Computed values

* clean copper (111) surface, tricarbonyl(trimethylenemethane)ruthenium adsorbed on a full inhibitor layer of 2,2,6,6-tetramethyl-3,5-heptanedione (enol) (bound by Hthd → C11H19O2* + ½ H2; 1.3 per nm²), less one molecule per cell,, 1.48 nm² surface unit cell: transition-state theory on optB88-vdW//r²SCAN+rVV10 (remark: not checked against measurements; the inhibitors move aside, over an unknown barrier; with estimated vibrations) log10 of the rate constant of molecular desorption in s⁻¹ (150 °C) 9.1, log10 of the rate constant of molecular desorption in s⁻¹ (250 °C) 10.9, log10 of the rate constant of molecular desorption in s⁻¹ (350 °C) 12.0
* amorphous HfO2 with 6.7 OH per nm², reaction O-H* + HfCp(OMe)3 → O-Hf(OMe)3* + CpH (HfCp(OMe)3 = (cyclopentadienyl)trimethoxohafnium) at a full inhibitor layer of butanethiol (bound by BuSH + OH* → C4H9S* + H2O; 3.3 per nm²), 1.19 nm² cell: ωB97M-V//r²SCAN+rVV10 (remark: not checked against measurements; one patch of a glass that a learned potential made) transition-state energy (relative to the separated reactants) 0.84 eV, activation barrier (from the adsorbed state) 1.68 eV, shift of the transition-state energy by the inhibitor (inhibited less uninhibited surface, each at its best site) 2.36 eV, reaction energy (from the separated reactants to the adsorbed products) 0.11 eV, reaction energy (from the separated reactants to the separated products) 0.81 eV
* clean tungsten (110) surface, reaction [C4H7O]* + Mo(cht)(CO)3 → [C4H7O]Mo(cht)(CO)2* + CO (Mo(cht)(CO)3 = tricarbonyl(cycloheptatriene)molybdenum) at a full inhibitor layer of butanal (bound by butanal → C4H7O* + ½ H2; 4.0 per nm²), less one molecule per cell,, 1.48 nm² surface unit cell, gas-phase pressure of 10 Pa: transition-state theory on optB88-vdW//r²SCAN+rVV10 (remark: not checked against measurements; a spectator ligand has slipped on or left its metal; an unconfirmed saddle; the separated products may be too high; with estimated vibrations) log10 of the net rate per site in s⁻¹, ignoring competing reactions (150 °C) -8.8, log10 of the net rate per site in s⁻¹, ignoring competing reactions (250 °C) -4.6, log10 of the net rate per site in s⁻¹, ignoring competing reactions (350 °C) -1.8
* clean ruthenium (0001) surface, HfCl4 adsorbed on a full inhibitor layer of 1,3-diisopropylimidazol-2-ylidene (bound by IiPr → C9H15N2* + ½ H2; 1.9 per nm²), less one molecule per cell,, 1.57 nm² surface unit cell: r²SCAN+rVV10 (remark: not checked against measurements) molecular adsorption energy (negative if bound) -3.26 eV
* bare TiN(100) surface, reaction [C4H7O2]* + Ru(tmm)(CO)3 → [C4H7O2]Ru(tmm)(CO)2* + CO (Ru(tmm)(CO)3 = tricarbonyl(trimethylenemethane)ruthenium) at a full inhibitor layer of butanoic acid (bound by nPrCOOH → C4H7O2* + ½ H2; 5.6 per nm²), less one molecule per cell,, 1.78 nm² surface unit cell, gas-phase pressure of 10 Pa: transition-state theory on rev-vdW-DF2//r²SCAN+rVV10 (remark: not checked against measurements; from a constrained structure, not a true saddle; its electronic state is in doubt; with estimated vibrations) log10 of the rate constant of the reaction from the adsorbed state in s⁻¹ (250 °C) -34.0
* amorphous SiO₂ with 4.1 OH/nm², reaction O-H* + Mo(NMe2)4 → O-Mo(NMe2)3* + HNMe2 (Mo(NMe2)4 = tetrakis(dimethylamido)molybdenum) at a full inhibitor layer of bis(dimethylamino)dimethylsilane (bound by SiMe2(NMe2)2 + H* → SiC4H12N* + C2H7N; 2.1 per nm²), less one molecule per cell,, 1.45 nm² surface unit cell: r²SCAN+rVV10 (remark: one patch of a glass that a learned potential made; the reference layer relaxed to a lower form; the slab has a lower form) reacting H-N distance at the transition state 1.38 Å, reacting Mo-O distance at the transition state 2.75 Å, reacting O-H distance at the transition state 1.12 Å, reacting Mo-N distance at the transition state 2.06 Å